Computed values

crystal  symmetry  case  functional  remark  surface energy σ [J/m2]  measured
AlB2-type TaB2  P6/mmm  (11-20) surface, 4.6 Å film  GGA-PBEsol  -  2.93  -
Cu3Ti-type Cu3Sn  -  (100) surface plane, 4.3 Å thick  PET-MAD-S 1.6 (machine-learned potential)  -  1.05  -
orthorhombic niobium tungsten oxide (NbWO4)  Cmmm, No. 65  (100) surface plane, 14.1 Å thick  r²SCAN  doubtful: it includes the strain energy of another functional's geometry  1.53  -
pseudobrookite magnesium dititanate  -  (001) surface plane, 10.0 Å thick  rigid-ion Morse (force field)  -  1.41  -
tetragonal strontium hafnium tin oxide (Sr2HfSnO6)  I4/m, No. 87  (100) surface plane, 11.3 Å thick  r2SCAN+D3(BJ)  -  1.59  -
In  Im-3m  (110) surface, 10.8 Å film  PET-MAD-S 1.6 (machine-learned potential)  -  0.34  In (phase not stated): mean surface energy = 0.674 J/m² (high temperature, printed temperature unit doubtful)
rhombohedral gold chromium oxide (AuCrO2)  R-3m, No. 166  (11-20) surface plane, 6.1 Å thick  vdW-DF-C09  doubtful: it includes the strain energy of another functional's geometry  1.71  -
Sn3Se2Te  Immm  (100) surface, 8.7 Å film  r²SCAN  -  0.15  -
monoclinic AlAs2Bi2Ga3  Cm, No. 8  (010) surface plane, 10.8 Å thick  GGA-PBE  -  0.38  -
orthorhombic zirconium titanium nitride (Zr2TiN3)  Immm, No. 71  (001) surface plane, 9.4 Å thick  MACE-MPA-0 (machine-learned potential)  -  2.29  -
anatase titanium dioxide  -  (100) surface plane, 7.5 Å thick  Buckingham (force field)  -  1.67  TiO2 (anatase, I41/amd): mean surface energy = 0.74 J/m² (anhydrous surface)
AlB2-type scandium diboride  P6/mmm, No. 191  (11-20) surface plane, 4.7 Å thick  LDA  doubtful: it includes the strain energy of another functional's geometry  3.66  -
ferroelectric LiTaO3  R3c  (11-20) surface, 5.1 Å film  vdW-DF-C09  doubtful: it includes the strain energy of another functional's geometry  1.44  -
orthorhombic HInO2  Pmn2_1, No. 31  (100) surface plane, 5.0 Å thick  r²SCAN  -  1.50  -
LaIn3  Pm-3m  (111) surface, 5.5 Å film  GGA-PBE  -  0.68  -
tetragonal CNNbTi  P4/mmm, No. 123  (110) surface plane, 4.4 Å thick  GGA-PBEsol  doubtful: it includes the strain energy of another functional's geometry  1.71  -
B20 cobalt monosilicide  -  (001) surface plane, 11.0 Å thick  RPBE  doubtful: it includes the strain energy of another functional's geometry  1.67  -
InGaN2  Pmn21  (100) surface, 5.1 Å film  GGA-PBE  -  1.35  -
LuYOsAg  F-43m  (110) surface, 9.7 Å film  PET-MAD-S 1.6 (machine-learned potential)  -  1.37  -
rhodium metal (Rh)  -  (111) surface plane, 10.9 Å thick  r²SCAN  doubtful: it includes the strain energy of another functional's geometry  2.16  -
tetragonal intermetallic PtAu  P4/mmm, No. 123  (110) surface plane, 10.1 Å thick  GGA-PBE  -  1.32  -
HfZrN2  P4/mmm  (110) surface, 9.1 Å film  GGA-PBE  -  1.46  -
cubic intermetallic Cu3Ni  Pm-3m, No. 221  (111) surface plane, 6.1 Å thick  EAM (force field)  -  2.20  -
tetragonal intermetallic TiRhCoAl  P4mm, No. 99  (110) surface plane, 4.2 Å thick  r²SCAN  doubtful: it includes the strain energy of another functional's geometry  1.92  -
trigonal tellurium  P3_221, No. 154  (10-11) surface plane, 5.3 Å thick  revPBE  doubtful: it includes the strain energy of another functional's geometry  0.13  -
trigonal SeSn3Te2  P-3m1, No. 164  (11-20) surface plane, 8.7 Å thick  GGA-PBEsol  -  0.33  -
L12 AuCu3  Pm-3m, No. 221  (111) surface plane, 8.6 Å thick  PW91  doubtful: it includes the strain energy of another functional's geometry  1.02  -
rhombohedral intermetallic TiNbRu4Al2  R-3m, No. 166  (11-20) surface plane, 10.7 Å thick  GGA-PBE  doubtful: it includes the strain energy of another functional's geometry  2.42  -
monoclinic HfN2O2W  Pc, No. 7  (010) surface plane, 15.1 Å thick  GGA-PBEsol  doubtful  0.85  -
cubic BAs  F-43m  (110) surface, 5.1 Å film  PBE+D3(BJ)  doubtful: it includes the strain energy of another functional's geometry  1.92  -
zinc-blende GaSb  F-43m  (110) surface, 13.2 Å film  PET-OMat-S+D3(BJ) (machine-learned potential)  -  0.66  -
ZrO2  P42/nmc  (100) surface, 7.2 Å film  GGA-PBEsol  doubtful: it includes the strain energy of another functional's geometry  1.05  ZrO2 (tetragonal, P42/nmc): mean surface energy = 0.9 J/m² (powder, nanostructure, surface enthalpy, nanocrystalline, area from XRD crystallite size, oxide melt solution calorimetry)